With PBEsol+DMFT, we obtain for a (110)-oriented surface of tetragonal FePt4Pd4 (I4/mmm, No. 139) (film thickness 5.8 Å) a highest long-lived on-site d-electron moment in the paramagnetic (PM) phase of 2.987 μ_B and a highest instantaneous on-site magnetic moment of the d electrons of 3.111 μ_B. With PBEsol+DMFT, we obtain for Y2Mo2O7 pyrochlore a highest long-lived on-site d-electron moment in the paramagnetic (PM) phase of 1.675 μ_B and a highest instantaneous on-site magnetic moment of the d electrons of 2.146 μ_B. With PBEsol+DMFT, we obtain for the (001) surface of W2Mo (Cmcm) (8.9 Å film) a highest long-lived on-site d-electron moment in the paramagnetic (PM) phase of 0.104 μ_B, a highest instantaneous on-site magnetic moment of the d electrons of 1.779 μ_B and a mass enhancement m*/m of 1.041. Calculations on rhombohedral TaNb3W3Mo (R3m, No. 160) with PBEsol+DMFT yield a highest long-lived on-site d-electron moment in the paramagnetic (PM) phase of 0.065 μ_B and a highest instantaneous on-site magnetic moment of the d electrons of 1.736 μ_B. With PBEsol+DMFT, we obtain for substitutional Mn on the Ti site (site 1 of 3) in tetragonal HfTi3C2N2 (P4mm, No. 99) (1 out of 12) a highest long-lived on-site d-electron moment in the paramagnetic (PM) phase of 4.198 μ_B and a highest instantaneous on-site magnetic moment of the d electrons of 4.284 μ_B. Calculations on monoclinic Li2MnBr5 (Cm, No. 8) with PBEsol+DMFT yield a highest long-lived on-site d-electron moment in the paramagnetic (PM) phase of 4.183 μ_B and a highest instantaneous on-site magnetic moment of the d electrons of 4.271 μ_B. With PBEsol+DMFT, we obtain for HNiOCl (P63mc) a highest long-lived on-site d-electron moment in the paramagnetic (PM) phase of 1.887 μ_B and a highest instantaneous on-site magnetic moment of the d electrons of 1.916 μ_B. Calculations on ZrMn6Ge6 (P6/mmm) with PBEsol+DMFT yield a highest long-lived on-site d-electron moment in the paramagnetic (PM) phase of 1.662 μ_B and a highest instantaneous on-site magnetic moment of the d electrons of 2.465 μ_B.